First-principles data

non-spin-polarized r2SCAN+rVV10//rev-vdW-DF2 in VASP predicts that the reaction CH3CH(CH3)OH* → CH3CH(CH3)O* + H* on C54-TiSi2(131) (remark: the same calculation in rev-vdW-DF2 missed its lab check; these minima needn't be the lowest) has a forward barrier from the local minimum just before the transition state of 0.497 eV and a reverse barrier from the local minimum just after the transition state of 1.295 eV.